Relaxed structures from a DFT study of Si(CH3)(OC(CH3)(CHC(CH3)(O))) adsorbed on Pt(111)

They can include metastable forms and reference structures, such as a clean host or a free molecule. Learned potentials proposed many of the starting structures, and made any amorphous part.

A slab (C6H10O2Pt76Si), relaxed in rev-vdW-DF2 with the first 38 atoms held:
95
Lattice="12.1874 0 0 -6.0937 10.5546 0 0 0 25" pbc="T T F"
Pt 0 0 6
Pt 4.811 0.555 6
Pt 9.622 1.111 6
Pt 2.245 1.667 6
Pt 7.056 2.222 6
Pt -0.321 2.777 6
Pt 4.49 3.333 6
Pt 9.301 3.889 6
Pt 1.924 4.444 6
Pt 6.735 5 6
Pt -0.641 5.555 6
Pt 4.169 6.111 6
Pt -3.207 6.666 6
Pt 1.604 7.222 6
Pt 6.414 7.777 6
Pt -0.962 8.333 6
Pt 3.849 8.888 6
Pt -3.528 9.444 6
Pt 1.283 9.999 6
Pt 3.207 0.37 8.283
Pt 8.018 0.926 8.283
Pt 0.641 1.481 8.283
Pt 5.452 2.037 8.283
Pt 10.263 2.592 8.283
Pt 2.886 3.148 8.283
Pt 7.697 3.703 8.283
Pt 0.321 4.259 8.283
Pt 5.132 4.814 8.283
Pt -2.245 5.37 8.283
Pt 2.566 5.925 8.283
Pt 7.377 6.481 8.283
Pt 0 7.036 8.283
Pt 4.811 7.592 8.283
Pt -2.566 8.147 8.283
Pt 2.245 8.703 8.283
Pt -5.132 9.258 8.283
Pt -0.321 9.814 8.283
Pt 4.49 10.369 8.283
Pt 1.606 0.16 10.537
Pt 6.417 0.741 10.528
Pt 3.846 1.833 10.53
Pt 3.52 4.616 10.525
Pt 0.955 5.736 10.536
Pt 5.78 6.285 10.53
Pt 3.203 7.416 10.522
Pt 0.635 8.512 10.538
Pt 5.455 9.08 10.519
Pt -1.921 9.605 10.541
Pt 2.891 10.204 10.534
Pt 11.238 1.314 10.564
Pt 8.682 2.432 10.585
Pt 1.272 2.952 10.55
Pt 6.108 3.527 10.565
Pt -1.284 4.07 10.601
Pt 8.349 5.167 10.589
Pt -1.612 6.819 10.594
Pt -4.133 7.915 10.579
Pt 4.816 0.532 12.833
Pt 9.632 1.089 12.845
Pt 2.266 1.635 12.83
Pt 7.053 2.168 12.828
Pt 4.47 3.295 12.819
Pt 1.959 4.432 12.825
Pt 4.145 6.119 12.79
Pt 1.633 7.247 12.831
Pt 6.406 7.812 12.774
Pt -0.954 8.336 12.848
Pt 3.856 8.89 12.826
Pt -3.517 9.433 12.841
Pt 1.292 9.992 12.829
Pt -6.085 10.543 12.843
Pt 6.675 4.96 12.873
Pt -0.572 5.612 12.908
Pt -0.296 2.714 12.957
Pt 9.28 3.857 13.019
Pt -3.198 6.613 13.012
Si -0.205 4.213 14.73
O 6.539 5.571 14.986
C -3.27 5.861 15.017
C 9.286 4.373 15.067
C 7.544 6.209 15.404
H 7.355 3.408 15.485
O -1.616 4.245 15.629
H -2.519 6.455 15.553
H 2.101 4.129 15.676
H 8.806 2.413 15.794
C 8.386 3.426 15.852
C 1.088 4.258 16.078
H -4.247 8.189 16.108
C 7.327 7.319 16.388
H 6.269 7.599 16.427
H 1.029 5.227 16.598
H 0.877 3.454 16.8
H 8.39 3.738 16.913
H 7.662 6.988 17.386

A slab (C6H10O2Pt76Si), relaxed in rev-vdW-DF2 with the first 38 atoms held:
95
Lattice="12.1874 0 0 -6.0937 10.5546 0 0 0 25" pbc="T T F"
Pt 0 0 6
Pt 4.811 0.555 6
Pt 9.622 1.111 6
Pt 2.245 1.667 6
Pt 7.056 2.222 6
Pt -0.321 2.777 6
Pt 4.49 3.333 6
Pt 9.301 3.889 6
Pt 1.924 4.444 6
Pt 6.735 5 6
Pt -0.641 5.555 6
Pt 4.169 6.111 6
Pt -3.207 6.666 6
Pt 1.604 7.222 6
Pt 6.414 7.777 6
Pt -0.962 8.333 6
Pt 3.849 8.888 6
Pt -3.528 9.444 6
Pt 1.283 9.999 6
Pt 3.207 0.37 8.283
Pt 8.018 0.926 8.283
Pt 0.641 1.481 8.283
Pt 5.452 2.037 8.283
Pt 10.263 2.592 8.283
Pt 2.886 3.148 8.283
Pt 7.697 3.703 8.283
Pt 0.321 4.259 8.283
Pt 5.132 4.814 8.283
Pt -2.245 5.37 8.283
Pt 2.566 5.925 8.283
Pt 7.377 6.481 8.283
Pt 0 7.036 8.283
Pt 4.811 7.592 8.283
Pt -2.566 8.147 8.283
Pt 2.245 8.703 8.283
Pt -5.132 9.258 8.283
Pt -0.321 9.814 8.283
Pt 4.49 10.369 8.283
Pt 6.411 0.739 10.532
Pt 11.249 1.278 10.531
Pt 8.679 2.401 10.523
Pt 1.288 2.957 10.527
Pt 6.095 3.529 10.527
Pt -1.277 4.078 10.537
Pt 3.52 4.638 10.529
Pt 8.347 5.191 10.537
Pt 0.946 5.745 10.539
Pt 5.777 6.307 10.55
Pt 3.19 7.412 10.538
Pt 2.899 10.172 10.517
Pt 1.622 0.152 10.585
Pt 3.858 1.835 10.567
Pt -1.619 6.873 10.594
Pt -4.164 7.963 10.598
Pt 0.591 8.508 10.581
Pt 5.468 9.05 10.565
Pt -1.936 9.629 10.588
Pt 12.176 0.012 12.846
Pt 9.632 1.107 12.826
Pt 2.208 1.707 12.828
Pt 7.087 2.248 12.788
Pt -0.323 2.78 12.831
Pt 4.476 3.385 12.821
Pt 9.322 3.853 12.829
Pt 1.91 4.461 12.83
Pt 6.718 4.984 12.827
Pt -0.634 5.551 12.847
Pt 4.144 6.12 12.833
Pt 1.598 7.223 12.841
Pt 3.847 8.894 12.846
Pt 1.328 9.994 12.774
Pt 4.812 0.64 12.871
Pt -3.184 6.583 12.91
Pt 6.362 7.797 12.954
Pt -1.003 8.357 13.013
Pt -3.532 9.484 13.013
Si 7.611 6.973 14.732
O 5.413 0.451 14.978
C -1.617 8.802 15.016
C -3.09 9.228 15.064
C -0.627 9.816 15.397
H 3.136 0.83 15.476
H -1.48 7.855 15.555
O -3.845 8.181 15.628
H 6.42 4.997 15.678
H 1.548 0.073 15.787
C -3.458 10.484 15.845
C 6.999 5.838 16.083
H 0.873 8.471 16.118
C 0.447 9.452 16.377
H 1.234 10.216 16.388
H 7.864 5.446 16.64
H 6.364 6.415 16.774
H -3.189 10.327 16.906
H 0.003 9.364 17.383

A slab (C6H10O2Pt76Si), relaxed in rev-vdW-DF2 with the first 38 atoms held:
95
Lattice="12.1874 0 0 -6.0937 10.5546 0 0 0 25" pbc="T T F"
Pt 0 0 6
Pt 4.811 0.555 6
Pt 9.622 1.111 6
Pt 2.245 1.667 6
Pt 7.056 2.222 6
Pt -0.321 2.777 6
Pt 4.49 3.333 6
Pt 9.301 3.889 6
Pt 1.924 4.444 6
Pt 6.735 5 6
Pt -0.641 5.555 6
Pt 4.169 6.111 6
Pt -3.207 6.666 6
Pt 1.604 7.222 6
Pt 6.414 7.777 6
Pt -0.962 8.333 6
Pt 3.849 8.888 6
Pt -3.528 9.444 6
Pt 1.283 9.999 6
Pt 3.207 0.37 8.283
Pt 8.018 0.926 8.283
Pt 0.641 1.481 8.283
Pt 5.452 2.037 8.283
Pt 10.263 2.592 8.283
Pt 2.886 3.148 8.283
Pt 7.697 3.703 8.283
Pt 0.321 4.259 8.283
Pt 5.132 4.814 8.283
Pt -2.245 5.37 8.283
Pt 2.566 5.925 8.283
Pt 7.377 6.481 8.283
Pt 0 7.036 8.283
Pt 4.811 7.592 8.283
Pt -2.566 8.147 8.283
Pt 2.245 8.703 8.283
Pt -5.132 9.258 8.283
Pt -0.321 9.814 8.283
Pt 4.49 10.369 8.283
Pt 1.628 0.179 10.543
Pt 6.422 0.75 10.547
Pt 11.235 1.295 10.53
Pt 1.291 2.954 10.54
Pt -1.293 4.062 10.546
Pt 0.959 5.722 10.531
Pt 5.78 6.293 10.536
Pt 3.196 7.405 10.513
Pt 0.623 8.502 10.527
Pt 5.459 9.072 10.523
Pt -1.922 9.623 10.53
Pt 2.886 10.189 10.53
Pt 3.875 1.885 10.592
Pt 8.649 2.421 10.578
Pt 6.109 3.524 10.585
Pt 3.546 4.603 10.571
Pt 8.326 5.183 10.612
Pt -1.632 6.83 10.57
Pt -4.149 7.938 10.569
Pt 0.015 0.009 12.827
Pt 4.789 0.512 12.808
Pt 9.668 1.086 12.823
Pt 2.262 1.67 12.845
Pt -0.278 2.767 12.84
Pt 1.93 4.439 12.843
Pt -0.618 5.554 12.826
Pt 4.113 6.162 12.775
Pt 1.591 7.217 12.826
Pt 6.412 7.833 12.808
Pt -0.965 8.32 12.841
Pt 3.85 8.897 12.822
Pt 1.294 9.954 12.802
Pt 7.126 2.179 12.88
Pt 9.353 3.84 12.926
Pt 6.647 5.065 12.934
Pt -3.526 9.435 12.85
Pt 4.539 3.326 13.029
Pt -3.224 6.674 13.041
Si 8.919 5.113 14.801
O 6.846 1.913 14.999
C 5.263 3.717 15.007
C 6.234 4.912 14.977
H 4.593 6.335 15.246
C 5.853 2.469 15.523
H 6.226 7.034 15.46
H 4.348 3.986 15.555
O 7.491 4.701 15.602
C 5.609 6.138 15.628
H -1.04 5.41 15.83
C -2.054 5.236 16.215
H 4.206 1.649 16.582
H 5.55 5.953 16.717
C 5.274 1.858 16.76
H -2.072 4.298 16.791
H -2.338 6.066 16.88
H 5.798 0.931 17.016
H 5.33 2.575 17.595

A slab (C6H10O2Pt76Si), relaxed in rev-vdW-DF2 with the first 38 atoms held:
95
Lattice="12.1874 0 0 -6.0937 10.5546 0 0 0 25" pbc="T T F"
Pt 0 0 6
Pt 4.811 0.555 6
Pt 9.622 1.111 6
Pt 2.245 1.667 6
Pt 7.056 2.222 6
Pt -0.321 2.777 6
Pt 4.49 3.333 6
Pt 9.301 3.889 6
Pt 1.924 4.444 6
Pt 6.735 5 6
Pt -0.641 5.555 6
Pt 4.169 6.111 6
Pt -3.207 6.666 6
Pt 1.604 7.222 6
Pt 6.414 7.777 6
Pt -0.962 8.333 6
Pt 3.849 8.888 6
Pt -3.528 9.444 6
Pt 1.283 9.999 6
Pt 3.207 0.37 8.283
Pt 8.018 0.926 8.283
Pt 0.641 1.481 8.283
Pt 5.452 2.037 8.283
Pt 10.263 2.592 8.283
Pt 2.886 3.148 8.283
Pt 7.697 3.703 8.283
Pt 0.321 4.259 8.283
Pt 5.132 4.814 8.283
Pt -2.245 5.37 8.283
Pt 2.566 5.925 8.283
Pt 7.377 6.481 8.283
Pt 0 7.036 8.283
Pt 4.811 7.592 8.283
Pt -2.566 8.147 8.283
Pt 2.245 8.703 8.283
Pt -5.132 9.258 8.283
Pt -0.321 9.814 8.283
Pt 4.49 10.369 8.283
Pt 11.207 1.284 10.524
Pt 3.865 1.832 10.548
Pt 8.655 2.41 10.538
Pt 1.286 2.947 10.524
Pt 6.112 3.517 10.54
Pt -1.287 4.059 10.521
Pt 3.541 4.616 10.532
Pt 0.971 5.739 10.522
Pt 5.784 6.286 10.528
Pt 3.213 7.405 10.526
Pt 5.44 9.067 10.532
Pt 1.613 0.163 10.553
Pt 6.413 0.724 10.574
Pt 8.366 5.227 10.605
Pt -1.602 6.858 10.554
Pt -4.149 7.958 10.578
Pt 0.622 8.526 10.587
Pt -1.923 9.62 10.616
Pt 2.843 10.174 10.577
Pt 12.15 0.01 12.809
Pt 9.616 1.103 12.84
Pt 2.246 1.704 12.824
Pt 7.081 2.251 12.832
Pt -0.313 2.753 12.823
Pt 4.502 3.358 12.834
Pt 9.309 3.873 12.843
Pt 1.95 4.431 12.819
Pt 6.745 5.013 12.843
Pt -0.609 5.467 12.772
Pt 4.187 6.113 12.83
Pt 1.663 7.192 12.808
Pt 6.392 7.769 12.799
Pt 3.841 8.893 12.849
Pt 4.796 0.621 12.921
Pt -0.901 8.203 12.943
Pt -3.543 9.503 12.882
Pt -3.172 6.686 13.032
Pt 1.295 9.977 13.044
Si -0.224 10.371 14.799
C -2.603 7.274 15.011
C -1.178 7.857 14.987
O -3.861 9.318 15.005
H -0.288 5.877 15.263
H 0.851 7.24 15.475
C -3.626 8.202 15.525
H -2.613 6.32 15.557
C -0.185 6.908 15.643
O -1.022 9.123 15.607
H 6.787 1.872 15.82
C 6.343 0.946 16.21
H 7.283 6.863 16.563
H -0.382 6.909 16.731
H 5.443 1.19 16.797
C -4.39 7.82 16.753
H 7.069 0.441 16.865
H 7.065 8.592 17.011
H -3.696 7.653 17.592

A slab (C6H10O2Pt76Si), relaxed in rev-vdW-DF2 with the first 38 atoms held:
95
Lattice="12.1874 0 0 -6.0937 10.5546 0 0 0 25" pbc="T T F"
Pt 0 0 6
Pt 4.811 0.555 6
Pt 9.622 1.111 6
Pt 2.245 1.667 6
Pt 7.056 2.222 6
Pt -0.321 2.777 6
Pt 4.49 3.333 6
Pt 9.301 3.889 6
Pt 1.924 4.444 6
Pt 6.735 5 6
Pt -0.641 5.555 6
Pt 4.169 6.111 6
Pt -3.207 6.666 6
Pt 1.604 7.222 6
Pt 6.414 7.777 6
Pt -0.962 8.333 6
Pt 3.849 8.888 6
Pt -3.528 9.444 6
Pt 1.283 9.999 6
Pt 3.207 0.37 8.283
Pt 8.018 0.926 8.283
Pt 0.641 1.481 8.283
Pt 5.452 2.037 8.283
Pt 10.263 2.592 8.283
Pt 2.886 3.148 8.283
Pt 7.697 3.703 8.283
Pt 0.321 4.259 8.283
Pt 5.132 4.814 8.283
Pt -2.245 5.37 8.283
Pt 2.566 5.925 8.283
Pt 7.377 6.481 8.283
Pt 0 7.036 8.283
Pt 4.811 7.592 8.283
Pt -2.566 8.147 8.283
Pt 2.245 8.703 8.283
Pt -5.132 9.258 8.283
Pt -0.321 9.814 8.283
Pt 4.49 10.369 8.283
Pt 1.597 0.197 10.532
Pt 3.849 1.868 10.531
Pt 1.261 2.973 10.549
Pt 3.544 4.641 10.523
Pt 0.96 5.75 10.53
Pt 3.22 7.414 10.524
Pt -4.162 7.961 10.523
Pt 0.639 8.54 10.534
Pt 5.458 9.079 10.535
Pt -1.927 9.637 10.528
Pt 2.886 10.198 10.528
Pt 6.423 0.772 10.551
Pt 11.221 1.32 10.557
Pt 8.656 2.434 10.601
Pt 6.111 3.531 10.568
Pt -1.306 4.07 10.569
Pt 8.351 5.157 10.647
Pt 5.807 6.287 10.554
Pt -1.581 6.824 10.599
Pt 0.002 0.03 12.834
Pt 4.8 0.573 12.826
Pt 9.617 1.092 12.806
Pt 2.251 1.688 12.823
Pt 4.463 3.355 12.832
Pt 1.973 4.483 12.786
Pt 4.159 6.177 12.829
Pt -3.242 6.775 12.826
Pt 1.619 7.276 12.805
Pt 6.403 7.826 12.845
Pt -0.963 8.405 12.835
Pt 3.853 8.918 12.828
Pt -3.541 9.498 12.831
Pt 1.277 10.026 12.841
Pt -0.293 2.807 12.919
Pt -0.625 5.641 12.876
Pt 7.032 2.196 12.952
Pt 6.665 5.081 12.988
Pt 9.285 3.985 13.058
Si 6.597 3.572 14.767
O -0.172 4.914 14.803
C -0.558 3.637 14.93
C 10.164 3.352 14.985
H 9.908 2.312 15.213
C 9.139 4.305 15.298
H -1.875 6.125 15.533
H -3.662 6.349 15.503
H 4.355 2.92 15.642
H 1.356 2.96 15.652
O 7.951 3.787 15.757
C -2.836 5.694 15.824
H 0.034 1.775 15.888
C 0.294 2.842 15.903
C 5.29 3.298 16.076
H 5.089 4.253 16.586
H 5.671 2.573 16.812
H 0.126 3.238 16.921
H -2.886 5.624 16.926
